Simulation summary

NbP [I4_1md, no. 109], freestanding 0.66-nm-thick (112)-oriented thin film, asymmetric slab of 6 atomic layers, ordered H adlayer of 3.4 atoms/nm² on the Nb-terminated top surface, T = 300 K, transport along [11-1]
functional: RPBE on rescaled r2SCAN geometries
remark: not checked against measurements; for the clean film: functionals differ widely on its moments
ballistic conductance ratio G/G_clean (same crystallographic direction): 0.585

TaP [I41md], free-standing 1.14 nm thick (001) film, 8 atomic layers, unlike faces with the top one Ta-terminated, with 9 Cl atoms/nm² adsorbed in an ordered layer on the top face, 300 K, current along the more conductive in-plane <100> axis
functional: PBEsol + non-self-consistent spin-orbit coupling on rescaled r2SCAN geometries
remark: not checked against measurements; for the clean film: functionals differ widely on its moments
ballistic conductance ratio G/G_clean (same crystallographic direction): 0.723

Co [P63/mmc], free-standing 1.19 nm thick (0001) film, 6 atomic layers, with 9.6 F atoms/nm² adsorbed in an ordered layer on the top face, 300 K, current along [1-100]
functional: RPBE on rescaled PBEsol geometries
remark: not checked against measurements; for the clean film: a lower magnetic state may have been missed
ballistic conductance ratio G/G_clean (same crystallographic direction): 0.890